Computed values

detailed balance with unit sticking on RPBE//rev-vdW-DF2 gives Mo(111) with adsorbed MoO2Br (remark: the same calculation in rev-vdW-DF2 missed its lab check on binding energies) a log10 of the thermal desorption rate constant k_des in s⁻¹ at 200 °C of -37.2, a log10 of the thermal desorption rate constant k_des in s⁻¹ at 300 °C of -27.4 and a log10 of the thermal desorption rate constant k_des in s⁻¹ at 400 °C of -20.5. detailed balance with unit sticking on optB88-vdW//rev-vdW-DF2 gives adsorbed RuF4 on Al-terminated RuAl(100) (remark: the same calculation in rev-vdW-DF2 missed its lab check on binding energies) a log10 of the thermal desorption rate constant k_des in s⁻¹ at 200 °C of -72.0, a log10 of the thermal desorption rate constant k_des in s⁻¹ at 300 °C of -56.2 and a log10 of the thermal desorption rate constant k_des in s⁻¹ at 400 °C of -45.1. detailed balance with unit sticking on optB88-vdW//rev-vdW-DF2 predicts that SiBr3CH3/t-MoSi2(112) (Si-terminated) (remark: the same calculation in rev-vdW-DF2 missed its lab check on binding energies) has a log10 of the thermal desorption rate constant k_des in s⁻¹ at 200 °C of 10.6, a log10 of the thermal desorption rate constant k_des in s⁻¹ at 300 °C of 11.6 and a log10 of the thermal desorption rate constant k_des in s⁻¹ at 400 °C of 12.3. detailed balance with unit sticking on rev-vdW-DF2 gives SiCl3I adsorbed on Si-terminated IrSi(011) (axes b < a < c) (remark: this method missed its lab check on binding energies) a log10 of the thermal desorption rate constant k_des in s⁻¹ at 200 °C of 10.5, a log10 of the thermal desorption rate constant k_des in s⁻¹ at 300 °C of 11.5 and a log10 of the thermal desorption rate constant k_des in s⁻¹ at 400 °C of 12.1. detailed balance with unit sticking on optB88-vdW//rev-vdW-DF2 predicts that tmeda adsorbed on Ni/Si-terminated NiSi(010) (axes b < a < c) (tmeda: tetramethylethylenediamine) (remark: the same calculation in rev-vdW-DF2 missed its lab check on binding energies) has a log10 of the thermal desorption rate constant k_des in s⁻¹ at 200 °C of 3.7, a log10 of the thermal desorption rate constant k_des in s⁻¹ at 300 °C of 6.4 and a log10 of the thermal desorption rate constant k_des in s⁻¹ at 400 °C of 8.2. detailed balance with unit sticking on r2SCAN+rVV10//rev-vdW-DF2 gives adsorbed SiBr3CH3 on the silicon-terminated (210) surface of TiSi (indexed with b < c < a) (remark: the same calculation in rev-vdW-DF2 missed its lab check on binding energies) a log10 of the thermal desorption rate constant k_des in s⁻¹ at 200 °C of 9.1, a log10 of the thermal desorption rate constant k_des in s⁻¹ at 300 °C of 10.3 and a log10 of the thermal desorption rate constant k_des in s⁻¹ at 400 °C of 11.2. detailed balance with unit sticking on r2SCAN+rVV10//rev-vdW-DF2 gives AlH(CH3)Cl on the mixed aluminum/scandium-terminated Al3Sc (111) surface (remark: the same calculation in rev-vdW-DF2 missed its lab check on binding energies; some starts fell apart, so it may be short-lived) a log10 of the thermal desorption rate constant k_des in s⁻¹ at 200 °C of -2.0, a log10 of the thermal desorption rate constant k_des in s⁻¹ at 300 °C of 1.3 and a log10 of the thermal desorption rate constant k_des in s⁻¹ at 400 °C of 3.6. detailed balance with unit sticking on rev-vdW-DF2 gives Ru(CH2CHCHCH2)(PhEt) adsorbed on Ru(10-15) (PhEt: ethylbenzene) (remark: this method missed its lab check on binding energies) a log10 of the thermal desorption rate constant k_des in s⁻¹ at 200 °C of -31.3, a log10 of the thermal desorption rate constant k_des in s⁻¹ at 300 °C of -22.8 and a log10 of the thermal desorption rate constant k_des in s⁻¹ at 400 °C of -16.9. detailed balance with unit sticking on r2SCAN+rVV10//rev-vdW-DF2 gives Co(0001) with adsorbed CH3F (remark: the same calculation in rev-vdW-DF2 missed its lab check on binding energies) a log10 of the thermal desorption rate constant k_des in s⁻¹ at 200 °C of 11.3, a log10 of the thermal desorption rate constant k_des in s⁻¹ at 300 °C of 11.7 and a log10 of the thermal desorption rate constant k_des in s⁻¹ at 400 °C of 12.0. detailed balance with unit sticking on rev-vdW-DF2 gives AlH2(N(CH3)2) adsorbed on Al/Co-terminated CoAl(110) (remark: this method missed its lab check on binding energies) a log10 of the thermal desorption rate constant k_des in s⁻¹ at 200 °C of -21.0, a log10 of the thermal desorption rate constant k_des in s⁻¹ at 300 °C of -14.5 and a log10 of the thermal desorption rate constant k_des in s⁻¹ at 400 °C of -10.0. detailed balance with unit sticking on RPBE//rev-vdW-DF2 predicts that SiBrI3/t-WSi2(112) (Si-terminated) (remark: the same calculation in rev-vdW-DF2 missed its lab check on binding energies; an adsorbate has partly split; some starts fell apart, so it may be short-lived) has a log10 of the thermal desorption rate constant k_des in s⁻¹ at 200 °C of 8.6, a log10 of the thermal desorption rate constant k_des in s⁻¹ at 300 °C of 9.9 and a log10 of the thermal desorption rate constant k_des in s⁻¹ at 400 °C of 10.8. detailed balance with unit sticking on RPBE//rev-vdW-DF2 gives adsorbed AlCl3 on Al-terminated Al3Ta(110) (remark: the same calculation in rev-vdW-DF2 missed its lab check on binding energies) a log10 of the thermal desorption rate constant k_des in s⁻¹ at 200 °C of 1.9, a log10 of the thermal desorption rate constant k_des in s⁻¹ at 300 °C of 4.4 and a log10 of the thermal desorption rate constant k_des in s⁻¹ at 400 °C of 6.1.